Compound; Case; Functional; Remark; Vertical charge transition level above the VBM of amorphous InGaZnO4 (charge +2 → +3) [eV]; Relaxation energy after the vertical transition from charge +2 to +3 [eV]; 1D configuration coordinate offset ΔQ, charge states +3/+2 [amu^½ Å]
interstitial Ga near the interface of amorphous SiO2 on amorphous InGaZnO4 (model 2); 0.5 Å into the amorphous InGaZnO4 from interface 2, bonded to 5 O at charge +3, bonded to 1 In + 3 O at charge +1; HSE06; "one site in one model; one charge is only metastable; includes a wider rearrangement of the stack; the defect moves or rebonds away from this site; not converged with the cell's size; its depth differs with its charge; this method missed its lab check; includes rebonding"; 0.22; 3.60; 54.1